First-principles data

When B2 CoAl (No. 221) ((001) plane strained biaxially by +1%) is calculated with GGA-PBE, the atomic volume is 12 Å³/atom. When In$_2$GaScN$_4$ (No. 6) is calculated with r²SCAN, the theoretical bandgap is 1.3 eV. We ran r²SCAN on Mo2Pd3 (Cmcm) and found that its mass density is 11.32 g/cc, its avg. NN distance r$_{NN}$ is 2.733 angstrom, its lattice parameter a is 13.79 angstrom, its unit-cell parameter b is 4.899 angstrom, its cell length c is 4.439 angstrom and its mean Mo-site bond distance (CN = 12) is 2.767 angstrom. When Pb$_3$Sn$_2$Se$_2$Te$_3$ (No. 107) is calculated with r²SCAN, the effective mass of electrons is 0.23 m0.